GaInO4Zn (R3m) by DFT (r2SCAN) => theoretical band gap 1.77 eV; vs measured: GaInO4Zn (phase not stated): band gap = 3.4 eV